Calculated properties

## RbAgMn2Br6 (C2/c)
r2SCAN+U+rVV10 results
electrons per atom (filled shells, Br 4p): 5.6
band centre from the valence band top (filled shells, Br 4p): -1.85 eV